GGA-PBEsol predicts that Al5 Ru1 Sc1 (P4/mmm, #123) has a mean density of states in a window of roughly ±0.4 eV centred on EF of 0.377 states/eV per atom. GGA-PBEsol predicts that Ni7 Ti1 (P-6m2, #187) has a mean density of states in a window of roughly ±0.4 eV centred on EF of 1.387 states/eV per atom, a spin polarisation in the vicinity of the Fermi level of -23.38 % and a max. atomic spin moment ms of 0.364 Bohr magnetons. GGA-PBEsol gives a neutral S vacancy in CrAg3S4 (I-42m) (32-atom cell) a mean density of states in a window of roughly ±0.4 eV centred on EF of 0.349 states/eV per atom, a spin polarisation in the vicinity of the Fermi level of 76.17 %, a net μ_spin per cell of 4 Bohr magnetons and a max. atomic spin moment ms of 1.198 Bohr magnetons. HSE gives P2 Si2 Ta1 V1 (P4mm, #99) a mean density of states in a window of roughly ±0.4 eV centred on EF of 0.160 states/eV per atom. r2SCAN+D3(BJ)-ATM+SOC gives a Ge dopant on a Ga site (Ge_Ga) in Ga3 Ir1 Y2 (P6₃/mmc, #194) (1/18 substitution) a mean density of states in a window of roughly ±0.4 eV centred on EF of 0.518 states/eV per atom. r2SCAN-L predicts that Mo1 Rh8 (I4/mmm, #139) has a mean density of states in a window of roughly ±0.4 eV centred on EF of 1.035 states/eV per atom. r2SCAN+SOC predicts that HfZr7C4N (R3m) (remark: doubtful: the average over energy may be far from the value at the Fermi level itself, and can even change the other way) has a mean density of states in a window of roughly ±0.4 eV centred on EF of 0.355 states/eV per atom. r²SCAN gives an I dopant on a Se site (I_Se) in Hg1 Pd5 Se1 (P4/mmm, #123) (1/4 substitution) a mean density of states in a window of roughly ±0.4 eV centred on EF of 0.376 states/eV per atom. r²SCAN predicts that Mo3 N5 Nb2 (P-6m2, #187) has a mean density of states in a window of roughly ±0.4 eV centred on EF of 0.437 states/eV per atom. r²SCAN predicts that Au1 Ga2 Zr1 (P4/mmm, #123) has a mean density of states in a window of roughly ±0.4 eV centred on EF of 0.361 states/eV per atom. GGA-PBEsol gives a S dopant on a P site (S_P) (4-fold site) in P3 Rh4 Sr1 (P4/mmm, #123) (1/12 substitution) a mean density of states in a window of roughly ±0.4 eV centred on EF of 0.389 states/eV per atom. r2SCAN+rVV10 predicts that Cu substituting for Ir (site 1 of 3) in La2ScIr4Sb3 (C222) (1 in 12) has a mean density of states in a window of roughly ±0.4 eV centred on EF of 0.564 states/eV per atom. r²SCAN predicts that Ba1 Ga6 Mg2 (Immm, #71) has a mean density of states in a window of roughly ±0.4 eV centred on EF of 0.299 states/eV per atom. HSE12s predicts that Ca2 In1 Zn7 (C222, #21) has a mean density of states in a window of roughly ±0.4 eV centred on EF of 0.371 states/eV per atom. GGA-PBEsol gives Ag10 Au3 Cu1 (Pm, #6) a mean density of states in a window of roughly ±0.4 eV centred on EF of 0.262 states/eV per atom and an Ag₅Cu₂–Ag₅Au₂ mixing energy (R-3m endmembers as reference) of -6.883 meV per atom. GGA-PBEsol predicts that Cl substituting for Te (site 3 of 6) in BiSb3Te6 (C2) (1 in 18) (remark: doubtful: the cells may differ in a second way, such as a distortion that only some of them made, so their differences needn't come from the stated change) has a mean density of states in a window of roughly ±0.4 eV centred on EF of 0.535 states/eV per atom. HSE gives Nb substituting for Zr (3-fold site) in Zr3GeN2 (P63/mmc) (1 in 18) a mean density of states in a window of roughly ±0.4 eV centred on EF of 0.284 states/eV per atom. r²SCAN predicts that a neutral Ge-on-Mn antisite in Y3Mn2Ge7 (P2/m) (24-atom cell) has a mean density of states in a window of roughly ±0.4 eV centred on EF of 0.524 states/eV per atom. vdW-DF predicts that Mo3 Re1 S6 Se2 (Pmm2, #25) has a mean density of states in a window of roughly ±0.4 eV centred on EF of 0.282 states/eV per atom. HSE gives Al substituting for Zn (next to 4 Ta and 8 Zn) in TaZn3 (P4/mmm) (1 in 24) a mean density of states in a window of roughly ±0.4 eV centred on EF of 0.230 states/eV per atom. r2SCAN+rVV10 gives a Ti dopant on a Pt site (Ti_Pt) in platinum ditelluride (PtTe₂) (P-3m1, #164) (11.1% Ti doping) a mean density of states in a window of roughly ±0.4 eV centred on EF of 0.358 states/eV per atom. r²SCAN gives Fe1 Mn1 Ni5 Pt1 (Pmmm, #47) a mean density of states in a window of roughly ±0.4 eV centred on EF of 0.505 states/eV per atom, a spin polarisation in the vicinity of the Fermi level of -39.77 % and a max. atomic spin moment ms of 3.757 Bohr magnetons. r²SCAN predicts that CaLa3Bi4 (Pm-3m) has a mean density of states in a window of roughly ±0.4 eV centred on EF of 0.714 states/eV per atom. LDA gives a neutral Ag-on-Ni antisite defect (Ag_Ni) (6-fold site) in Ag1 Ni5 Se8 (I-4m2, #119) (28-atom simulation cell) a mean density of states in a window of roughly ±0.4 eV centred on EF of 0.679 states/eV per atom.